Formula, Space group, System, Theory, Remark, Result
RbHf2Se6, Immm, -, "r²SCAN+rVV10, from the Fermi surface", -, mean free-carrier plasma frequency ω_pl 4.41 eV
HfTaC, Pnma, -, r²SCAN, -, net spin moment 0.0 Bohr magnetons per atom
Na2SiS3, Cmc21, -, phonons at Γ and the response to a field (r²SCAN), -, static dielectric constant used in AMSET 6.3; effective polar optical phonon energy 37 meV
TiW3, Fm-3m, (331) surface, r²SCAN, -, work function 4.4 eV
Ti2WPd, P4/mmm, -, r²SCAN, -, density ρ 10.20 g/cc; E_hull (compound itself excluded from the hull) -2 meV/atom; E_coh 5.71 eV atom⁻¹; N(E_F) 0.63 per eV per atom
G-phase Ta6Fe16Si7, -, -, r²SCAN, -, V/N 12 Å3/atom
FeCrTeO6, P-421m, -, r²SCAN, -, bulk modulus B 211 GPa
DyHg6, P4/mmm, -, "Meep, on r²SCAN", -, wire grid polarizer contrast ratio at 193 nm 3.0 dB; wire grid polarizer transmission (193 nm) 17 %
Pd2InO4, I41/a, -, r²SCAN, -, V/N 11 Å3/atom
Nb, Im-3m, -, "r²SCAN, for the best-conducting or the mean polarisation", above a zero of ε1 at 2.15 eV that is too damped to count, first plasmon energy E_p (best-conducting or mean polarisation) 10.65 eV
Cd2Co3O8, C2/m, "gap: own, wavelength: 193, period: 100, width: 30, height: 150", "Meep, on r²SCAN", -, wire grid polarizer contrast ratio at 193 nm 14.3 dB; wire grid polarizer transmission (193 nm) 25 %
Pb2CrO5, C2/m, "(310) surface, no spin", r²SCAN, -, surface formation energy 0.3 J/m^2
Bi4InTe7, P-3m1, (0001) facet, r²SCAN+rVV10, -, surface formation energy 0.2 J/m^2
YZnAsO, P4/nmm, -, r²SCAN, -, density ρ 5.91 g/cc; E_hull (compound itself excluded from the hull) -27 meV/atom; E_coh 4.86 eV atom⁻¹
Sr3Zr2O7, Cmcm, -, r²SCAN, -, density ρ 5.21 g/cc; E_hull (compound itself excluded from the hull) 12 meV/atom; E_coh 6.53 eV atom⁻¹
Gd2SiI2, P-3m1, -, "Meep, on r²SCAN with the gap of HSE06", -, wire grid polarizer contrast ratio at 193 nm 27.5 dB; wire grid polarizer transmission (193 nm) 28 %
Sr4PdCu3, P-6m2, -, r²SCAN, -, density ρ 4.23 g/cc; E_hull (compound itself excluded from the hull) 6 meV/atom; E_coh 3.08 eV atom⁻¹; N(E_F) 0.54 per eV per atom
sinhalite (MgAlBO4), -, (111) facet, r²SCAN, -, surface formation energy 1.7 J/m^2
Zn2SnGeAs4, I-4, -, r²SCAN, -, enthalpy of formation -0.2 eV atom⁻¹
InSiTe, R-3m, -, ensemble Monte Carlo (on r²SCAN's valleys corrected by HSE06), -, (v_peak − v_d(2E_peak))/v_peak for electrons 13 %; maximum of the electron velocity–field curve 0.77 10⁷ cm/s; field required for 90% of maximum electron velocity 21 kV/cm; electron mobility parallel to the electric field (Monte Carlo) 500 cm²/(V s); average electron energy at 20 kV/cm 0.070 eV; average electron transit velocity for the first 50 nm traveled in a 20 kV/cm field 0.66 10⁷ cm/s
Ca3LaGe2, Pmc21, -, GGA-PBEsol, -, shear modulus 21 GPa; Young's modulus (Y) 53 GPa
Sr2Ru3Ga, R-3m, -, r²SCAN, -, enthalpy of formation 0.1 eV atom⁻¹
chalcopyrite CdSiAs2, -, temperature: 300, HSE06, -, "BTE-calculated κ_latt in the direction of easiest heat flow at room temperature (DFT-HSE06) 8.74 W/m-K; average isotopically pure lattice thermal conductivity at room temperature (BTE, HSE06) 8.56 W/m-K; 4ph share of the total scattering rate of heat-carrying phonons at room temperature (HSE06 phonon BTE) 13.0 %; phonon MFP at 50% of cumulative κ_L at room temperature from the HSE06 Boltzmann transport equation 272.2 nm; lattice contribution to the a-axis thermal conductivity at room temperature (HSE06 + BTE) 8.74 W/m-K; HSE06 phonon thermal conductivity in the b direction at room temperature from Boltzmann transport theory 8.74 W/m-K"
cubic perovskite BaZrO3, -, -, DD-r²SCANH with spin-orbit coupling, -, "DD-r²SCANH direct–fundamental gap difference E_g,dir − E_g 0.23 eV"